Q: What does DFT-PBEsol give for Fe₂MoB₄ (space group Immm)?
A: The N(E) within ~0.2 eV of EF is 0.534 states/eV per atom, the spin polarization P close to the Fermi level is -61.97 % and the largest atomic spin magnetic moment is 0.716 μ_B.